1. AlSb (F-43m): LDA direction-averaged hole mass m_h (harmonic mean) 0.168 mₑ [measured: hole mass 0.4 m_e (zincblende, 300 K)]
2. Al3Cu (Pm-3m, #221): PBEsol compression modulus 101 GPa